Calculated properties

| Formula | Symmetry | System | Functional | Remark | Vacuum work function [eV] |
|---|---|---|---|---|---|
| ScZrRuIr(110) surface | F4̄3m | slab thickness = 6.8 Å | r²SCAN+SOC | - | 4.28 |
| Hf3O | P6322 | (11-20) surface, 5.5 Å film | HSE | - | 3.10 |
| titanium monoaluminide(010) surface | Pmma | slab thickness = 5.8 Å | HSE | - | 4.06 |
| CaY₂Cu(110) surface | P4/mmm | slab thickness = 9.9 Å | HSEsol+SOC | - | 2.98 |
| VGaO₃(101̄0) surface | P6₃/mmc | slab thickness = 8.2 Å | GGA-PBEsol | - | 4.37 |
| NbPt₂(110) surface | Immm | slab thickness = 6.8 Å | HSE | - | 4.77 |
| SrMgPd | Pnma | (100) surface, 7.5 Å film | mBEEF | - | 3.63 |
| Y₂Ag₂Sn(100) surface | P4/mbm | slab thickness = 15.2 Å | GGA-PBEsol | - | 3.26 |
| Mg₂NiSi(112̄0) surface | P6₃/mmc | slab thickness = 10.2 Å | MS-PBEl | - | 3.98 |
| TaSn₂PtSe₈ | Pm | nanosheet, 2-layer-thick film | rVV10 | - | 5.44 |
| Y5RhAu4 | P4/mmm | (110) surface, 5.0 Å film | LDA | - | 2.89 |
| LiLuNiGe(110) surface | F4̄3m | slab thickness = 8.7 Å | r²SCAN | - | 2.51 |
| Ta₃C₂(101̄1) surface | R3̄c | slab thickness = 6.7 Å | r²SCAN | - | 3.65 |
| Hf₄GaAsN₂(112̄0) surface | P6̄m2 | slab thickness = 4.9 Å | GGA-PBEsol | - | 3.71 |
| ThPt2B2C | I4/mmm | (100) surface, 5.7 Å film | r²SCAN+SOC | - | 4.31 |
| bismuth selenide bromide | - | Sb_Se in a sheet, 1-in-12 replacement | r²SCAN | doubtful | 6.04 |